Q: What does DFT-r2SCAN give for Sc5PdGe4 (P4/mmm)?
A: The B0 is 91 GPa.

Q: What does rVV10 give for ZrTi4Te10 (P-3m1)?
A: The B0 is 34 GPa.

Q: What does DFT-HSE06 give for TiTaWCo (F-43m)?
A: The B0 is 220 GPa.

Q: What does DFT-r2SCAN give for PbSi4O9 (P-6c2)?
A: The B0 is 151 GPa.

Task: estimate the DFT-r2SCAN result for TiIrSi (Pnma).
Answer: B0 226 GPa

Task: estimate the DFT-PBEsol result for the calcium palladium silicide CaPd₃Si₂ (P6/mmm).
Answer: B0 134 GPa

Q: What does DFT-PBEsol give for the magnesium lutetium sulfide MgLu₂S₃ (P3̄m1)?
A: The B0 is 95 GPa.

Q: What does r²SCAN+D3(BJ) give for the barium indium oxide BaIn₂O₄ (R3̄m) (in the BaBi₂O₄ lattice)?
A: The B0 is 35 GPa.

Q: What does PET-OMat-S (machine-learned potential) give for TaRh intermetallic (P4/mmm)?
A: The B0 is 226 GPa.

Task: estimate the DFT-PBEsol result for Ga₄B₃N₇ (R3m).
Answer: B0 235 GPa

Task: estimate the DFT-HSE06 result for TaPd intermetallic (R3̄m).
Answer: B0 204 GPa

Q: What does PET-OMat-S (machine-learned potential) give for Ta₃W₂Nb₃ intermetallic (Imm2)?
A: The B0 is 201 GPa.

Q: What does DFT-PBEsol give for the cesium potassium silver phosphide Cs₃KAg₂P₂ (Pm)?
A: The B0 is 21 GPa.

Task: estimate the PET-OMat-S (machine-learned potential) result for ZrTiC2 (P-3m1).
Answer: B0 226 GPa

Task: estimate the PET-MAD-S 1.6 (machine-learned potential) result for BaMoSe3 (Pm-3m).
Answer: B0 65 GPa

Task: estimate the DFT-r2SCAN result for Sc₄SbS₃ (Pmm2).
Answer: B0 89 GPa